| crystal | symmetry | method | density ρ [g/cc] | energy above the lowest-energy combination of other phases [meV/atom] | energy of cohesion [eV per atom] | DOS at the Fermi level [per eV per atom] |
|---|---|---|---|---|---|---|
| tetragonal Rh2NbAl | P4/mmm, #123 | DFT (r2SCAN) | 9.37 | -6 | 6.06 | 0.51 |